Computed values

r²SCAN ΔSCF gives the Hᵢ–Sb(Si) pair in Si (elemental silicon) (charge 0, atom: Sb with 4 Si at 2.56 to 2.88 Å, part of the defect) (remark: such values missed their lab check, which had only other elements; one k-point can split like atoms by about 0.3 eV) a Sb 3d core-level binding energy shift relative to substitutional Sb on the Si site in charge state +1 of -0.88 eV, an initial-state component of the Sb 3d XPS chemical shift, referenced to antimony substituting for silicon in the +1 charge state of -0.87 eV and a final-state component of the Sb 3d CLS (vs. Sb_Si with q = +1) of -0.01 eV.